Computed values

r2SCAN predicts that the neutral Au_{Y} defect (next to 4 Al and 3 Au) in Y4Au3Al (space group Pmm2) (supercell of 32 atoms) has a density of states within about 0.4 eV of the Fermi energy of 0.725 states/eV per atom.

optB88-vdW gives the neutral V_{Nb} defect (site 3 of 5) in Nb14WZn (space group P4/mmm) (supercell of 32 atoms) a density of states within about 0.4 eV of the Fermi energy of 1.052 states/eV per atom.

HSE06 predicts that KAuSe (space group Cmcm) has a calculated VBM–CBM gap of 2.76 eV.

MACE-MPA-0 (machine-learned potential) gives GaTaO4 (gallium orthotantalate) (space group I4_1md) a cell volume per atom of 11.2 Å³ per atom.

PBEsol+DMFT predicts that Ni6SnGeSe8 (space group Imm2) has a largest long-lived d-shell local moment in the paramagnetic state of 0.358 μB, a max. instantaneous d moment of 1.075 μB and a m*/m_band of 1.986.

PET-OMat-S (machine-learned potential) gives Ni substituting for Au in TiAu4Zn3 (space group P4/mmm) (1 in 16) a ΔE_sub of 0.20 eV.

r2SCAN gives the (11-20) PdGaO2 surface (space group R-3m) (8.8 Å thick film) a density of states within about 0.2 eV of the Fermi energy of 0.263 states/eV per atom.

LDA predicts that MgFeIr2 (space group Fm-3m) has a density of states within about 0.4 eV of the Fermi energy of 0.620 states/eV per atom, a spin polarisation in the vicinity of the Fermi level of 40.77 % and a maximum atom-resolved spin moment of 3.118 μB.

PBEsol+D3(BJ) gives the (110) GaSnBi surface (space group I4mm) (12.2 Å thick film) (remark: doubtful: it includes the strain energy of another functional's geometry) a surface energy γ of 0.85 J/m^2.

r2SCAN predicts that a neutral Hf vacancy in ScHfTaO6 (space group P42nm) (36-atom cell, from the pure elements) has a formation energy E_f of 17.76 eV.

LDA gives Mg6GaSn (space group P4/mmm) a density of states within about 0.4 eV of the Fermi energy of 0.369 states/eV per atom.

r2SCAN predicts that Pd2In3Pb (space group Fmm2) has a Pb–neighbour distance averaged over the 15 closest atoms of 3.323 Å.

BEEF-vdW predicts that the neutral V_{Ni} defect (next to 4 Ni and 8 Pt) in NiPt (space group C2/m) (Ni-rich limit, 32-atom supercell) (remark: doubtful: it includes the strain energy of another functional's geometry) has a formation energy E_f of 1.13 eV.

optPBE-vdW gives Co substituting for Al in γ-TiAl (space group P4/mmm) (1 in 16) a ΔE_sub of 0.49 eV.

GAM gives Fe2CuCo2Pt4 (space group C2/m) a magnetic moment per atom of 1.25 μ_B/atom.

r2SCAN gives the neutral V_{Pd} defect in PdCuTe4 (space group P2/m) (pure-element reservoirs, 24-atom supercell) (remark: doubtful: the cells may differ in a second way, such as a distortion that only some of them made, so their differences needn't come from the stated change) a formation energy E_f of 1.85 eV.